Simulation summary

VASP (PBE, initial state) run on H3C–Si(O)(O)–S–Si(O)–OH dimer on a +0.5% strained surface finished: oxygen 1s binding-energy shift ΔEB = -0.58 eV, Si 2p core-level shift of the right atom = 0.61 eV
Quantum ESPRESSO (PBE, equivalent core) run on HO–Si(O)–O–Si–H dimers at +0.5% strain finished: oxygen 1s binding-energy shift ΔEB = 0.39 eV, Si 2p core-level shift of the right atom = 1.20 eV
Quantum ESPRESSO (PBE, equivalent core) run on −1.5%-strained H2N–Si–CH2–Si(NH)(O)–F dimer structure finished: oxygen 1s binding-energy shift ΔEB = -0.59 eV, Si 2p core-level shift of the right atom = 3.37 eV
VASP (PBE, initial state) run on H–Si–Si–OH dimer with O inserted into the dimer bond finished: oxygen 1s binding-energy shift ΔEB = -0.02 eV, ΔBE(Si 2p, left atom) = 0.41 eV
r2SCAN ΔSCF with a full core hole run on H3C–Si–CH2–Si–OH dimers finished: oxygen 1s binding-energy shift ΔEB = 0.10 eV, ΔBE(Si 2p, left atom) = 0.70 eV
VASP (PBE, initial state) run on surface made up of H3CO–Si–Si(O)–Cl dimers finished: oxygen 1s binding-energy shift ΔEB = -0.33 eV, ΔBE(Si 2p, left atom) = 0.32 eV, Si 2p core-level shift of the right atom = 0.82 eV
VASP (PBE, initial state) run on Si–NH–Si dimer with H2N on the left and OCH3 on the right at −1% applied strain finished: oxygen 1s binding-energy shift ΔEB = 0.39 eV, ΔBE(Si 2p, left atom) = 0.25 eV
VASP (PBE, initial state) run on HO–Si–NH–Si(O)(O)–OH surface dimer under +2% strain finished: oxygen 1s binding-energy shift ΔEB = -0.58 eV, Si 2p core-level shift of the right atom = 1.49 eV
r2SCAN ΔSCF with a full core hole run on H3C–Si–Si(O)(O)–NH2 dimer structure (applied strain: −1%) finished: oxygen 1s binding-energy shift ΔEB = -0.45 eV, ΔBE(Si 2p, left atom) = 0.52 eV
VASP (PBE, initial state) run on dimerized H2N–Si(O)(O)–NH–Si–OH surface finished: oxygen 1s binding-energy shift ΔEB = -0.70 eV, Si 2p core-level shift of the right atom = 0.50 eV
Quantum ESPRESSO (PBE, equivalent core) run on O-bridged dimer structure H3C-Si-O-Si-NH2 finished: oxygen 1s binding-energy shift ΔEB = -0.70 eV, ΔBE(Si 2p, left atom) = 1.28 eV
VASP (PBE, half hole) run on H3CO–Si–CH2–Si(O)–NH2 dimers at +0.2% strain finished: oxygen 1s binding-energy shift ΔEB = 0.11 eV, nitrogen 1s binding-energy shift ΔEB = 0.13 eV, ΔBE(Si 2p, left atom) = 1.20 eV, Si 2p core-level shift of the right atom = 1.25 eV
VASP (PBE, initial state) run on H2N–Si–O–Si(O)–H dimers at +1.5% strain finished: oxygen 1s binding-energy shift ΔEB = -0.31 eV, nitrogen 1s binding-energy shift ΔEB = -0.47 eV, ΔBE(Si 2p, left atom) = 0.49 eV, Si 2p core-level shift of the right atom = 0.51 eV
r2SCAN ΔSCF with a full core hole run on H2N–Si–O–Si(O)(O)–H dimers at +1% strain finished: oxygen 1s binding-energy shift ΔEB = -0.25 eV, Si 2p core-level shift of the right atom = 3.10 eV
VASP (PBE, half hole) run on H–Si–O–Si–H dimers finished: oxygen 1s binding-energy shift ΔEB = -1.10 eV, ΔBE(Si 2p, left atom) = 1.08 eV
VASP (PBE, half hole) run on Br–Si–O–Si(O)–F dimer structure finished: oxygen 1s binding-energy shift ΔEB = -0.78 eV, ΔBE(Si 2p, left atom) = 1.60 eV
Quantum ESPRESSO (PBE, equivalent core) run on F–Si–O–Si–CH3 dimer configuration under +1% strain finished: oxygen 1s binding-energy shift ΔEB = -0.65 eV, ΔBE(Si 2p, left atom) = 2.03 eV, Si 2p core-level shift of the right atom = 1.22 eV
VASP (PBE, initial state) run on HO-Si(O)(O)-S-Si-SH dimer model with +0.5% imposed strain finished: oxygen 1s binding-energy shift ΔEB = -0.75 eV, Si 2p core-level shift of the right atom = 0.94 eV
VASP (PBE, half hole) run on H3C–Si–Si(O)(O)–OH dimers finished: oxygen 1s binding-energy shift ΔEB = 0.89 eV, ΔBE(Si 2p, left atom) = 0.56 eV, Si 2p core-level shift of the right atom = 2.96 eV
VASP (PBE, initial state) run on H3C-Si(O)(O)-O-Si-SH dimer model with +1% imposed strain finished: oxygen 1s binding-energy shift ΔEB = -0.50 eV, ΔBE(Si 2p, left atom) = 1.29 eV, Si 2p core-level shift of the right atom = 0.83 eV
VASP (PBE, initial state) run on −1%-strained surface of HCC–Si–O–Si–H dimers finished: oxygen 1s binding-energy shift ΔEB = -0.26 eV, ΔBE(Si 2p, left atom) = 0.70 eV
Quantum ESPRESSO (PBE, equivalent core) run on H2N–Si–S–Si(O)–OH dimers at +1% strain finished: oxygen 1s binding-energy shift ΔEB = 0.36 eV, ΔBE(Si 2p, left atom) = 1.05 eV, Si 2p core-level shift of the right atom = 1.94 eV
VASP (PBE, half hole) run on H–Si–S–Si–OCH3 dimer configuration under −2% strain finished: oxygen 1s binding-energy shift ΔEB = -0.16 eV, ΔBE(Si 2p, left atom) = 0.52 eV
Quantum ESPRESSO (PBE, equivalent core) run on HO–Si(NH)(O)–CH2–Si–SH surface dimer (strain ε = +0.5%) finished: oxygen 1s binding-energy shift ΔEB = 0.42 eV, Si 2p core-level shift of the right atom = 0.84 eV